Computed values

DFT (LDA) gives wurtzite Ga0.75Sc0.25N with Y on 2.08% of the cation sites (stress-free, one quasi-random Ga35Sc12YN48 cell, uniform polarization reversal through the layered hexagonal structure) (remark: the same calculation in r2SCAN+rVV10 missed its lab check; real films switch at far lower fields) an intrinsic coercive field from the path's steepest slope (forward) of 23.4 MV/cm and an intrinsic coercive field from the path's steepest slope (backward) of 23.3 MV/cm.

TASK predicts that an As dangling bond (backed by one Al, one Ga and one In) near the interface of Al2O3 on As-terminated In0.5Ga0.5As(001) (1.1 Å into the In0.5Ga0.5As from interface 1, the upper As-terminated (001) face of In0.5Ga0.5As against Al2O3) (remark: one site in one model; the same calculation in HSE06 failed its lab check on Si and SiC) has a transition level above valence band of In0.5Ga0.5As (+1/0) of 0.44 eV and a transition level above valence band of In0.5Ga0.5As (0/-1) of 0.41 eV.

DFT-r2SCAN predicts that a Ga atom (bonded to 4 O; 2.48 Å from the defect) at interstitial H (charge -1; as a hydroxyl; nearest metals Ga at 2.5 Å, Ga at 2.5 Å, Ga at 2.8 Å, Ga at 3.0 Å and Ga at 3.0 Å) in amorphous Ga2O3 (remark: such values missed their lab check; a learned potential made the glass; metals trap two of the electrons, and in HSE06 such forms are almost never as stable as charge +1; includes a lasting rearrangement of the glass) has a quadrupole coupling C_Q of ⁷¹Ga of -11.8 MHz and a field-gradient asymmetry η of 0.26.

DFT-PBEsol predicts that wurtzite GaN containing 8.33 at.% lutetium relative to total cations ((0001) film, -2% epitaxial strain, one Ga₄₄Lu₄N₄₈ SQS supercell) (remark: not checked against measurements) has a longitudinal sound speed along c at open circuit of 7.41 km/s.

DD-r2SCAN gives Sc on La's site in hexagonal La2O3 [P-3m1] (in its lowest form at each charge) (remark: not checked against measurements) a transition level above valence band (0/-1) of 5.42 eV, a pressure coefficient of the transition level's height above the valence band (0/-1) of 12 meV/GPa and a pressure coefficient of the transition level's depth below the conduction band (0/-1) of -9 meV/GPa.

HSE06 ΔSCF on r2SCAN+rVV10 geometries predicts that a surface O atom (bonded to H and Si, and to Hf of the adsorbate; level with the adsorbate-free surface's top heavy atom) beside the adsorbed product of the step O-H* + Hf(NEt2)4 → O-Hf(NEt2)3* + HNEt2 on α-cristobalite SiO2(101) with 4.9 single silanols per nm² (coverage 0.61 per nm²) (remark: its lab check passed, but had no case like this; the product may have lower forms) has a core-level O 1s binding energy (from the vacuum level of the adsorbate-free surface, calibrated to one measured line) of 538.75 eV and a core-level O 1s binding-energy shift (relative to the substrate's own line) of 0.80 eV.

ωB97M-V//ωB97X-D3(BJ) gives the dissociation of gas-phase SiH(OH)₃⁺ into Si(OH)₃⁺ and H (remark: not checked against measurements) a dissociation energy at 0 K of 0.12 eV.

rev-vdW-DF2 predicts that a parallel bilayer of BN sliding from Ab Bc to Ab Ca stacking (at +4% biaxial strain, sites lettered from the bottom, anions in capitals) (remark: the same calculation in r2SCAN+rVV10 missed its lab check; sensitive to the choice of valence shells) has a width of a shear domain wall (Frenkel-Kontorova model) of 6.41 nm.

B2GP-PLYP-D3(BJ)//ωB97X-D3(BJ) predicts that the gas-phase dissociative electron attachment e⁻ + ZnCl(NiPr2) → Zn(NiPr2)⁻ + Cl (remark: not checked against measurements) has a thermochemical threshold energy at 0 K of 3.38 eV.

DFT-r2SCAN predicts that hydrogen interstitial defect in a-In-Zn-O, In/Zn = 5/1 (q = +1, O–H group with O–In = 2.15, 2.23, 2.44 Å and H···O = 1.95 Å to the next O) (remark: a learned potential made the glass; this method's wavenumbers just missed their lab check) has a harmonic O-H stretch wavenumber of 3391 cm-1, a O-H bond length of 0.983 Å and a Bader charge of H of 0.60 e.

DFT-PBEsol gives cleavage fracture on a (0001) plane decorated with As_Co substitutional defects in hexagonal cobalt [P6₃/mmc] (As at the cleaved surface after relaxation, As areal density 4.78 nm⁻², i.e. 1 per 4 in-plane primitive cells, uncharged cell, interlayer spacing 1.98 Å at the cut) a work function (of the face with As) of 4.67 eV.

scalar-relativistic r2SCAN gives a pair of neutral Na and Mg atoms in vacuum (minimum-energy electronic state among those found) a highest occupied orbital energy (0.8 Å apart) of -3.15 eV, a highest occupied orbital energy (0.9 Å apart) of -3.02 eV, a highest occupied orbital energy (1 Å apart) of -2.97 eV, a highest occupied orbital energy (1.1 Å apart) of -2.94 eV, a highest occupied orbital energy (1.2 Å apart) of -2.92 eV and a highest occupied orbital energy (1.3 Å apart) of -2.89 eV.

DFT-HSE06 gives defect complex V_O + 2 F near the heterointerface of an amorphous Al₂O₃ film on amorphous In₃GaZn₂O₈ (5.2 angstroms inside the Al₂O₃ (amorphous) from interface 1) (remark: one site in one model) a net spin moment (charge state 0) of 0.00 μB.

TASK gives a Ga DB backed by three N atoms near the interface of SiO₂ with the polar faces of Al₀.₂₅Ga₀.₇₅N (0.5 Å from interface 1 on the Al₀.₂₅Ga₀.₇₅N side, metal-face Al₀.₂₅Ga₀.₇₅N(0001) in contact with SiO₂) (remark: one site in one model; the same calculation in HSE06 failed its lab check on Si and SiC) a transition level above valence band of Al0.25Ga0.75N (+1/0) of 2.41 eV and a transition level above valence band of Al0.25Ga0.75N (0/-1) of 3.40 eV.

PBEsol on HSE06 geometries gives a P-for-N substitution (PN) in beta-silicon nitride (charge +1, spin 1/2, on the N site with 3 Si at a mean 1.73 Å, about C3h symmetry, nucleus: Si with 3 N at 1.70 to 1.71 Å and 1 P at 2.12 Å, 2.12 Å from the atom with the most spin, mean of 3 alike) (remark: this charge is never the stable one; the isotropic part lacks core polarization) an isotropic ²⁹Si hyperfine coupling a of 14.8 MHz and an axial ²⁹Si hyperfine coupling b (A∥ = a + 2b) of 0.75 MHz.

rev-vdW-DF2 predicts that an adlayer of iPr-amd on Si-terminated CoSi2(111) (1.49 nm² cell, iPr-amd: N,N'-diisopropylacetamidinate) has a work function (0.7 per nm²) of 3.86 eV, a mean Bader charge per adsorbate (0.7 per nm²) of -0.81 e, a work function (1.3 per nm²) of 3.42 eV, a mean Bader charge per adsorbate (1.3 per nm²) of -0.71 e, a work function (2.0 per nm²) of 3.42 eV and a mean Bader charge per adsorbate (2.0 per nm²) of -0.85 e.

DFT-r2SCAN gives an O atom (bonded to 1 In, 1 Ga and 1 Zn; 2.86 Å from the defect) at an O vacancy holding one H (charge -1; as H on metal; the missing O was bonded to 2 In and 1 Zn; nearest metals In at 1.6 Å, In at 1.8 Å, Zn at 2.2 Å, Zn at 2.6 Å and In at 3.4 Å) in low-density amorphous InGaZnO₄ (5.24 g/cm³) (remark: not checked against measurements; a learned potential made the glass; metals trap two of the electrons, and in HSE06 such forms are almost never as stable as charge +1; without the cell's charged background, about 0.2 eV higher per unit of positive charge; with the core hole its sign may differ) an initial-state O 1s binding-energy shift (relative to its element's mean in the defect-free film) of -0.31 eV and an initial-state O 1s binding-energy shift (relative to the same atom without the defect) of -0.03 eV.

r2SCAN+rVV10 gives polar orthorhombic (Pca21) Hf0.5Zr0.5O2 with Co on 6.25% of the cation sites and compensating vacancies on 3.12% of the O sites (stress-free, one quasi-random Hf15Zr15Co2O62 cell, single domain, axis 1 the long one and 3 along the polarization as counted from fluorite) (remark: not checked against measurements) a piezoelectric constant e33 of -0.90 C/m², a piezoelectric constant e31 of -0.71 C/m², a piezoelectric constant e32 of -1.21 C/m², a piezoelectric constant e15 of 0.05 C/m² and a piezoelectric constant e24 of 0.61 C/m².

r2SCAN-D4//ωB97X-D3(BJ) gives gaseous HiPr-amd (name: N,N'-diisopropylacetamidine) an adiabatic ionization energy of 7.35 eV.

rev-vdW-DF2 predicts that the band of the rock of NH2 bonded to Si (4 modes per cell) on NH₂/H-terminated Si(100)-(2×1) (one of each per dimer, all NH₂ on the same side of the dimer row) (in-plane cell area of 1.2 nm²) has a harmonic wavenumber (intensity-weighted mean) of 847 cm-1.

harmonic transition-state theory on RPBE//rev-vdW-DF2 gives the reaction CNH* → CN* + H* on Si-terminated MnP-type RhSi(011) (axes b < a < c) a log10 of the forward rate constant in s⁻¹ (200 °C) of 6.5, a log10 of the forward rate constant in s⁻¹ (300 °C) of 7.9, a log10 of the forward rate constant in s⁻¹ (400 °C) of 8.9 and a log10 of the backward rate constant in s⁻¹ (300 °C, per site at unit coverages) of 2.2.

r2SCAN+rVV10 gives a free-standing (011) film of 8 cation layers cut from polar orthorhombic (Pca21) HfO2 (polar axis c, with 3 × (O replaced by NH) on each face per 37 Å² cell) (remark: not checked against measurements; sensitive to the arrangement of H) a vacuum level at the polarization's positive face minus that at its negative face of -1.31 eV.

PBEsol ΔSCF on r2SCAN+rVV10 geometries gives a surface Ta atom (bonded to 3 N, and to 2 O of the adsorbate; 0.2 Å above the adsorbate-free surface's top heavy atom) beside reacted O3 (split into 3 × O (on Ta)) on bare cubic TaN(100), distorted (coverage 0.65 per nm²) (remark: its lab check passed, but had no case like this; the thin slab distorts; the surface is metastable, as it has a lower form; the slab is probably too thin, so it may be 0.4 eV off; its calibration, in a metal, may not carry over; other products may be lower) a core-level Ta 4f7/2 binding energy (from the Fermi level, calibrated to one measured line) of 24.29 eV.

DFT-r2SCAN gives Ge on Cu's site at the top of the slip by 1/6[11-2] on (111) in Cu [Fm-3m] (remark: not checked against measurements) a segregation energy (on the site nearest the fault plane, negative if bound) of -0.088 eV and a change in the fault energy per 1% of sites (estimated for a dilute random solution) of -5.6 mJ/m².

transition-state theory on optB88-vdW//r2SCAN+rVV10 gives the reaction Hf(OtBu)4 → Hf(OtBu)3* + OtBu* (Hf(OtBu)4 = tetrakis(tert-butoxo)hafnium) at a full inhibitor layer of pyridine (bound by pyridine → C5H4N* + ½ H2; 4.7 per nm²), less one molecule per cell, on clean W(110) (supercell area 1.48 nm², p_gas = 10 Pa) (remark: not checked against measurements; from a constrained structure, not a true saddle; the final products' energy is unknown; the inhibitors move aside, over an unknown barrier; with estimated vibrations) a log10 of the net rate per site in s⁻¹, ignoring competing reactions (150 °C) of -36.1, a log10 of the net rate per site in s⁻¹, ignoring competing reactions (250 °C) of -30.6 and a log10 of the net rate per site in s⁻¹, ignoring competing reactions (350 °C) of -26.9.

optB88-vdW//r2SCAN+rVV10 gives the reaction O-H* + Ru(dmbd)(CO)3 → O-Ru(CO)3(dmbd·H)* (Ru(dmbd)(CO)3 = tricarbonyl(2,3-dimethylbutadiene)ruthenium) on amorphous TiO₂ with 4.1 OH per 100 Å² of surface (A = 1.46 nm² per cell) (remark: not checked against measurements; one patch of a glass that a learned potential made) a reaction energy (from the separated reactants to the adsorbed products) of -0.90 eV.

ωB97X-D3(BJ) gives gaseous CF3OCF3 (name: bis(trifluoromethyl) ether) a C-F bond length of 1.323 Å and a C-O bond length of 1.377 Å.

r2SCAN with semicore states predicts that a Zn atom (bonded to 4 O at 1.88 to 2.03 Å) in amorphous In-Zn mixed oxide with a molar In-to-Zn ratio of 2:1 (quenched structure 1, no defects) (remark: such values missed their lab check; a learned potential made the glass) has a quadrupole coupling C_Q of ⁶⁷Zn of 32.3 MHz.

r2SCAN+rVV10//rev-vdW-DF2 gives the CH₂CHCHCH₂ adsorbate on Ru(101̄5) (remark: the same calculation in rev-vdW-DF2 missed its lab check) an adsorption energy (negative if bound) of -3.57 eV and a formation energy (against CH4(g) and H2(g)) of 1.77 eV.

harmonic transition-state theory on optB88-vdW//rev-vdW-DF2 gives loss of one I atom from adsorbed Al(C₂H₅)₂I to the surface, forming Al(C₂H₅)₂* and I*, on Al-terminated Al₃Ti(110) (remark: the same calculation in rev-vdW-DF2 missed its lab check on barriers) a log10 of the forward rate constant in s⁻¹ (200 °C) of 11.3, a log10 of the forward rate constant in s⁻¹ (300 °C) of 11.4, a log10 of the forward rate constant in s⁻¹ (400 °C) of 11.5, a log10 of the backward rate constant in s⁻¹ (300 °C, per site at unit coverages) of 9.8 and a log10 of the reaction probability per collision from the gas (300 °C) of 0.0.

LAK + defect scattering theory predicts that the Si self-interstitial (Siᵢ) in orthorhombic titanium monosilicide [Pnma] (remark: not checked against measurements; only the initial slope, as a whole at.% may add far less) has a residual resistivity in the dilute limit (averaged over directions) of 118 μΩ cm per at.%.

r2SCAN+rVV10 + transition-state theory with a kT/h prefactor gives DB_Si (Ge2O back-bond configuration) near the Si₀.₇₅Ge₀.₂₅(001)/SiO₂/HfO₂ interface (Si₀.₇₅Ge₀.₂₅ at the in-plane lattice constant of Si) (0.4 Å into the Si0.75Ge0.25 from interface 4, the lower (001) face of Si0.75Ge0.25 against SiO2, total charge 0, reaction: Si-H + NH3 → Si-NH2 + H2) (remark: one path at one site in one model; the products have a lower arrangement; not checked against measurements) a log10 of the zero-point-corrected reverse rate per second (at 125 °C) of -4.8 and a log10 of the zero-point-corrected reverse rate per second (at 400 °C) of 2.7.